DFT results

At the PET-OMat-S (machine-learned potential) level, Co2PtAl [I4/mmm] (remark: without LO-TO splitting) shows a highest zone-center phonon of 292 cm-1.
At the PET-OMAD-S (machine-learned potential) level, ordered Ta0.5Nb0.5N [Imm2] (remark: without LO-TO splitting) shows a highest zone-center phonon of 555 cm-1.
At the GGA-PBE level, WGeSi [I4mm] (remark: without LO-TO splitting) shows a highest zone-center phonon of 360 cm-1.
At the MACE-MPA-0 (machine-learned potential) level, CoNiGeSi [Pmn21] (remark: without LO-TO splitting) shows a highest zone-center phonon of 354 cm-1.
At the MACE-MPA-0 (machine-learned potential) level, YNbO4 [P2/c] (remark: without LO-TO splitting) shows a highest zone-center phonon of 756 cm-1. Measurements on YNbO4 (M fergusonite (monoclinic), C2/c) find a highest zone-centre phonon of 815 cm⁻¹ (powder, Raman-active modes only, Raman spectroscopy).
At the SevenNet-0 (machine-learned potential) level, CoPtAl2 [P4/mmm] (remark: without LO-TO splitting) shows a highest zone-center phonon of 347 cm-1.
At the MEAM (force field) level, MnFe2Ni3 [Pmmm] (remark: without LO-TO splitting) shows a highest zone-center phonon of 267 cm-1.
At the MACE-MPA-0 (machine-learned potential) level, ScZnAlO4 [R3m] (remark: without LO-TO splitting) shows a highest zone-center phonon of 726 cm-1.